Compound  System  Functional  Remark  Initial-state Bader charge of Si (no core hole) [e]  Final-state Bader charge of Si, including the core-hole charge [e]
dried amorphous SiO2, with strained, exposed Si and 1.4 free OH per nm²  surface Si atom (bonded to 3 O, and to O of the adsorbate; 1.5 Å below the adsorbate-free surface's top heavy atom) beside reacted BuPO3H2 (split into C4H10O3P (on Si) and H (on O)), coverage 0.69 per nm²  r2SCAN on r2SCAN+rVV10 geometries  one small patch, and a learned potential made the glass; the surface is metastable, as it has a lower form; other products may be lower  3.23  3.50